Computed values

FeGa8(BF3)(BF4)7 (space group No. 1) by HSE06 => calculated least direct gap 2.25 eV
chalcopyrite CdGeP2 (space group I-42d) by r2SCAN+rVV10 => density 4.62 g/cm³, energy above competing phases -23 meV/atom, cohesive energy 3.28 eV/atom [experiment: density = 4.48 g/cm³ (chalcopyrite)]
Sc3Ni2Al4 (21-30) surface (space group No. 174), nonmagnetic calculation by r2SCAN => surface energy 1.80 J/m²
clinobarylite (BaBe2Si2O7) by r2SCAN => formation energy -3.15 eV per atom